{"formula": "Sr2Mg6Sn3", "sg": "P-62m", "case": "(10-10) surface, 14.9 Å film", "xc": "r²SCAN+rVV10", "remark": "doubtful: it includes the strain energy of another functional's geometry", "surface energy [J/m²]": 0.73}
{"formula": "potassium gold cadmium sulfide KAuCdS2", "sg": "P2/c, #13", "xc": "DFT-PBEsol", "volume [Å³ per atom]": 25.3}
{"formula": "Ta-V-Ir-Co compound Ta3VIr2Co4", "sg": "Amm2, #38", "xc": "PET-OMat-S (machine-learned potential)", "volume [Å³ per atom]": 13.7}
{"formula": "Ta-Ru-Co-Al compound TaRuCoAl", "sg": "F-43m, #216", "case": "iridium substituting for cobalt, site fraction 1/8", "xc": "DFT-PBEsol", "substitution energy [eV]": -0.61}
{"formula": "scandium nickel chloride Sc7NiCl12", "sg": "R-3, #148", "case": "calcium substituting for scandium (next to 6 Cl), site fraction 1/14", "xc": "DFT (r2SCAN)", "substitution energy [eV]": -1.56}
{"formula": "CsFr3H4O4", "sg": "P1, #1", "xc": "PET-MAD-S 1.6 (machine-learned potential)", "volume [Å³ per atom]": 19.4}
{"formula": "scandium germanide Sc5Ge3", "sg": "P63/mcm, #193", "case": "gold substituting for scandium (8-fold site), site fraction 1/20", "xc": "r²SCAN+SOC", "remark": "doubtful: it includes the strain energy of another functional's geometry", "substitution energy [eV]": 1.60}
{"formula": "yttrium scandium aluminum nitride Y2ScAlN4", "sg": "C2/m, #12", "case": "(010) surface, 4.9 Å thick film", "xc": "DFT-PBEsol", "ionization potential [eV]": 3.29}
{"formula": "lanthanum rhodium germanide LaRhGe", "sg": "C2/m, #12", "xc": "DFT (r2SCAN)", "volume [Å³ per atom]": 22.3}
{"formula": "Co-Ni-Cu compound CoNi5Cu4", "sg": "P4/mmm, #123", "case": "(110) surface, 3.5 Å thick film", "xc": "hybrid DFT (HSE06)", "remark": "doubtful: the cells may be in different spin or electronic states, so their differences needn't come from the stated change", "net moment [μB per atom]": 0.62}
{"formula": "titanium palladium nitride Ti2PdN", "sg": "R-3m, #166", "case": "(11-20) surface, 5.9 Å thick film", "xc": "hybrid DFT (HSE06)", "density of states within about 0.2 eV of the Fermi level [states/eV per atom]": 0.532}
{"formula": "Co-In compound CoIn8", "sg": "P31m, #157", "case": "neutral indium vacancy (next to 1 Co and 8 In), supercell size: 27 atoms", "xc": "DFT (r2SCAN)", "mean outward shift of the defect site's first shell of neighbours [Å]": -0.029, "largest shift of a host atom [Å]": 0.317}
{"formula": "scandium indium fluoride Sc2InF7", "sg": "Cmmm, #65", "case": "zirconium substituting for scandium, site fraction 1/8", "xc": "DFT (r2SCAN)", "net spin moment of the cell [μB]": 1, "largest spin moment on one atom [μB]": 0.402}
{"formula": "Ag2In3", "sg": "C2/m", "case": "(110) surface, 9.0 Å film", "xc": "optB88-vdW", "work function [eV]": 3.92}
{"formula": "gallium aluminum phosphide Ga3Al2P5", "sg": "C2, #5", "xc": "hybrid DFT (HSE06)", "computed smallest direct gap [eV]": 2.837}
{"formula": "barium vanadium oxide Ba2VO4", "sg": "P21/c, #14", "case": "selenium substituting for oxygen (site 3 of 4), site fraction 1/16", "xc": "hybrid DFT (HSE06)", "remark": "doubtful", "computed widest gap near the Fermi level [eV]": 2.153}
{"formula": "Sc-Au compound ScAu4", "sg": "I4/m, #87", "case": "(001) surface, 8.1 Å thick film", "xc": "DFT (r2SCAN)", "surface energy [J/m²]": 1.45}
{"formula": "scheelite-type ZrSiO4", "case": "iron substituting for zirconium, site fraction 1/8", "xc": "DFT (r2SCAN)", "lattice constant a [Å]": 4.725, "lattice constant c [Å]": 10.54, "mean distance from the doped site to its 8 nearest neighbours [Å]": 2.199, "change in volume per atom [%]": -0.486}
{"formula": "Ru2Ni2Cu", "sg": "I4/mmm", "case": "(110) surface, 5.5 Å film", "xc": "DFT-PBEsol", "density of states within about 0.2 eV of the Fermi level [states/eV per atom]": 1.135}
{"formula": "Pt-Ni-Al compound PtNi3Al4", "sg": "I4/mmm, #139", "case": "neutral platinum vacancy, 32-atom cell, chemical potentials of the pure elements", "xc": "DFT (r2SCAN)", "defect formation energy [eV]": 2.09}
{"formula": "Zr-Zn-Ga compound Zr5Zn4Ga", "sg": "P4/mmm, #123", "case": "(110) surface, 8.7 Å thick film", "xc": "DFT (r2SCAN)", "work function [eV]": 3.88}
{"formula": "La-Y-Ni compound LaY2Ni9", "sg": "C2/m, #12", "case": "cobalt substituting for nickel (site 3 of 3), site fraction 1/27", "xc": "hybrid DFT (HSE06)", "remark": "doubtful: the cells may be in different spin or electronic states, so their differences needn't come from the stated change", "density of states within about 0.4 eV of the Fermi level [states/eV per atom]": 0.326, "net spin moment of the cell [μB]": 13.18}
{"formula": "Rb-Au-Sn compound Rb3AuSn4", "sg": "Pmmn, #59", "case": "(100) surface, 10.6 Å thick film", "xc": "DFT (r2SCAN)", "ionization potential [eV]": 3.04}
{"formula": "Zn2HgS2Te", "sg": "P3m1, #156", "xc": "DFT (r2SCAN)", "lattice constant a [Å]": 4.077, "lattice constant c [Å]": 20.39}